1. CaMgLa₂ (P4mm): r2SCAN+SOC (remark: doubtful: it includes the strain energy of another functional's geometry) ΔH_f -0.02 eV atom⁻¹
2. 1T-cobalt diselenide: TM (remark: doubtful: it includes the strain energy of another functional's geometry) ΔH_f -0.34 eV atom⁻¹; vs measured: CoSe2 (phase not stated): formation enthalpy = -118.4 kJ/mol (298.15 K, direct synthesis calorimetry)
3. AlTiTaO₆ (P4₂nm): AM05 (remark: doubtful: it includes the strain energy of another functional's geometry) ΔH_f -2.99 eV atom⁻¹
4. Cs₄Te₃Se₃ (P1): PET-OMAD-S+D3(BJ) (machine-learned potential) ΔH_f -0.86 eV atom⁻¹
5. Sc₄Co₂Au (R3̄m): r2SCAN ΔH_f -0.34 eV atom⁻¹
6. Sc₂Co₃Pt (R3̄m): PBEsol ΔH_f -0.58 eV atom⁻¹
7. GaAlIn₄P₃Sb₃ (Pmm2): PBEsol ΔH_f -0.16 eV atom⁻¹
8. ScIn3S6 (P21/m): LDA (remark: doubtful: it includes the strain energy of another functional's geometry) ΔH_f -0.98 eV atom⁻¹